{"formula": "monoclinic Ag2CdSnSe3S", "sg": "Cm", "xc": "r²SCAN+SOC", "valence-band spin splitting Δ_v [meV]": 8, "valence-band spin-splitting constant [eV Å]": 0.35, "spin splitting of the conduction band [meV]": 4, "spin-splitting parameter α of the conduction band [eV Å]": 0.52}
{"formula": "hexagonal GeSi", "sg": "P-6m2", "xc": "r²SCAN+SOC", "valence-band spin splitting Δ_v [meV]": 0.00, "spin splitting of the conduction band [meV]": 1}
{"formula": "rhombohedral C12H18", "sg": "R-3", "xc": "r²SCAN+SOC", "valence-band spin splitting Δ_v [meV]": 0.00, "valence-band spin-splitting constant [eV Å]": 0.00, "spin splitting of the conduction band [meV]": 0.00, "spin-splitting parameter α of the conduction band [eV Å]": 0.00}
{"formula": "Ga3HfCl7", "sg": "Cm", "xc": "r²SCAN+SOC", "valence-band spin splitting Δ_v [meV]": 0.00, "spin splitting of the conduction band [meV]": 82}
{"formula": "monoclinic Sc2I2Cl", "sg": "C2/m", "xc": "r²SCAN+SOC", "valence-band spin splitting Δ_v [meV]": 0.00, "valence-band spin-splitting constant [eV Å]": 0.00, "spin splitting of the conduction band [meV]": 0.00, "spin-splitting parameter α of the conduction band [eV Å]": 0.00}
{"formula": "triclinic C18H16N2O6", "sg": "P-1", "xc": "r²SCAN+SOC", "valence-band spin splitting Δ_v [meV]": 0.00, "valence-band spin-splitting constant [eV Å]": 0.00, "spin splitting of the conduction band [meV]": 0.00, "spin-splitting parameter α of the conduction band [eV Å]": 0.00}
{"formula": "tetragonal AgMg2InS4", "sg": "I-42m", "xc": "r²SCAN+SOC", "valence-band spin splitting Δ_v [meV]": 0.00, "spin splitting of the conduction band [meV]": 0.00}
{"formula": "monoclinic K2NaGaBr4", "sg": "P2/m", "xc": "r²SCAN+SOC", "valence-band spin splitting Δ_v [meV]": 0.00, "valence-band spin-splitting constant [eV Å]": 0.00, "spin splitting of the conduction band [meV]": 0.00, "spin-splitting parameter α of the conduction band [eV Å]": 0.00}